## orthorhombic GeMn2Ni5 (Pbam, #55), substitutional Co impurity at the Ni site (Co(Ni)) (site 3 of 3), sublattice concentration 1/20
MACE-MPA-0 (machine-learned potential) results
substitution energy E_sub: 0.3 eV

## MgCd4Zn3S8 (Pm), In substituting for Cd (site 3 of 4), 1 in 8
r2SCAN+D3(BJ)+SOC results
remark: doubtful: it includes the strain energy of another functional's geometry
substitution energy E_sub: 1.1 eV

## pyrite-type N2Pt, substitutional Te impurity at the Pt site (Te(Pt)), sublattice concentration 1/8
vdW-DF3-opt2 results
substitution energy E_sub: 3.8 eV

## rhombohedral As4Ga7N3 (R3, #146), substitutional P impurity at the N site (P(N)), sublattice concentration 1/6
mBEEF results
remark: doubtful: it includes the strain energy of another functional's geometry
substitution energy E_sub: -0.4 eV

## orthorhombic MgS (Pmmn, #59), substitutional Au impurity at the Mg site (Au(Mg)) (site 2 of 2), sublattice concentration 1/24
DFT-r2SCAN results
substitution energy E_sub: 4.4 eV

## trigonal Al3InN6Sc2 (P-3m1, #164), substitutional B impurity at the Al site (B(Al)) (site 2 of 2), sublattice concentration 1/12
DFT-HSE06 results
remark: doubtful: it includes the strain energy of another functional's geometry
substitution energy E_sub: 4.5 eV

## monoclinic GeLa6S2Te3 (C2/m, #12), substitutional I impurity at the Te site (I(Te)) (site 2 of 2), sublattice concentration 1/9
r2SCAN+SOC results
remark: doubtful: it includes the strain energy of another functional's geometry
substitution energy E_sub: 0.8 eV

## trigonal PtS3Se3Sn2 (P3m1, #156), substitutional Sb impurity at the Sn site (Sb(Sn)) (site 2 of 2), sublattice concentration 1/8
DFT-PBEsol results
remark: doubtful: it includes the strain energy of another functional's geometry
substitution energy E_sub: 0.9 eV